KYb₂F₇ [Cmmm] by r2SCAN shifted to the HSE06 gap → refractive index along the a axis at 589 nm 1.39, n_b(589 nm) 1.40, refractive index along the c axis at 589 nm 1.40
RbCrF₆ [R-3] by r2SCAN+U shifted to the HSE06 gap → index of refraction at 589 nm for light polarized perpendicular to the c-axis 1.71, refractive index along the c axis at 589 nm 1.72
Rb3NaCe2S6 [C2/m] by r2SCAN+rVV10 shifted to the HSE06 gap → n(589 nm, E ⊥ ab) 2.28, n_b(589 nm) 2.58, refractive index along the a axis at 589 nm 2.58
FrLiPo [P4/nmm] by r2SCAN+rVV10 shifted to the HSE06 gap → index of refraction at 589 nm for light polarized perpendicular to the c-axis 2.68, refractive index along the c axis at 589 nm 2.60